Computed values

Crystal	Symmetry	Case	Functional	Remark	Result
half-Heusler TiPtGe	F-43m, #216	Y_Ti, sublattice concentration 1/8	PBEsol	doubtful	cell spin magnetic moment 0.341 μ_B; maximum local spin moment 0.032 μ_B
pyrite-type stannic oxide	Pa-3, #205	Mg_Sn, sublattice concentration 1/16	PBEsol	-	cell spin magnetic moment 2 μ_B; maximum local spin moment 0.178 μ_B
Ni3V2O8	Cmce	N substituting for O (site 2 of 3), 1 in 16	r2SCAN+rVV10	-	cell spin magnetic moment 11 μ_B; maximum local spin moment 1.626 μ_B
TaVFe4	F-43m	neutral Ta vacancy, 24-atom cell	PBEsol+SOC	doubtful: the result may owe much to the strain of another method's geometry	cell spin magnetic moment 20.89 μ_B; maximum local spin moment 1.776 μ_B
Sc3IrO6	R-3, #148	Ca_Sc, sublattice concentration 1/12	SOGGA	-	cell spin magnetic moment 0.999 μ_B; maximum local spin moment 0.345 μ_B
Li2CrF6	P42/mnm, #136	neutral V_Li, 36 atoms per supercell	r2SCAN	-	cell spin magnetic moment 7 μ_B; maximum local spin moment 1.927 μ_B
La2BiSbTe2	P-4m2, #115	neutral Bi_Te, 24 atoms per supercell	LDA	doubtful	cell spin magnetic moment 0.407 μ_B; maximum local spin moment 0.231 μ_B
MgGaAlO4	Cm, #8	Zn_Al (6-fold site), sublattice concentration 1/8	PBEsol	-	cell spin magnetic moment 1 μ_B; maximum local spin moment 0.216 μ_B
MgZn3STe3	Amm2, #38	neutral V_Mg, 32 atoms per supercell	r2SCAN+D3(BJ)-ATM	doubtful: the moment doesn't fit the electron count, so bands are partly filled on this k-mesh	cell spin magnetic moment 1.892 μ_B; maximum local spin moment 0.250 μ_B
CsB3H8	Cmcm	neutral B vacancy (3-fold site), 72-atom cell	r2SCAN	-	cell spin magnetic moment 1.001 μ_B; maximum local spin moment 0.214 μ_B
orthorhombic ZnSiN2	Pna21	Sb substituting for Si, 1 in 8	r2SCAN+rVV10	-	cell spin magnetic moment 1 μ_B; maximum local spin moment 0.198 μ_B
B4 magnesium selenide	-	Bi_Se, sublattice concentration 1/36	PBEsol	-	cell spin magnetic moment 1 μ_B; maximum local spin moment 0.305 μ_B
Zr3GeO8	I-42m, #121	Re_Ge, sublattice concentration 1/4	optB86b-vdW	-	cell spin magnetic moment 0.999 μ_B
InGa3Al4Se8	P3m1	neutral Ga-on-Se antisite (site 5 of 8), 48-atom cell	LDA	doubtful: the moment doesn't fit the electron count, so bands are partly filled on this k-mesh	cell spin magnetic moment 0.755 μ_B; maximum local spin moment 0.190 μ_B
MgNi2IrO6	R3, #146	Sn_Ni (site 1 of 2), sublattice concentration 1/8	r2SCAN	doubtful	cell spin magnetic moment 4 μ_B; maximum local spin moment 1.409 μ_B
Sr3GeO5	P-43m, #215	neutral V_Sr, 36 atoms per supercell	r2SCAN+D3(BJ)-ATM	-	cell spin magnetic moment 2 μ_B; maximum local spin moment 0.889 μ_B